the reaction CH3OH* → CH3* + OH* on Mo(110) precovered with 3.6 PF3 per nm², 1.12 nm² cell
functional: RPBE//rev-vdW-DF2
remark: any barrier to entering the layer is left out
energy of the activated complex relative to the reactant in the gas phase: 0.76 eV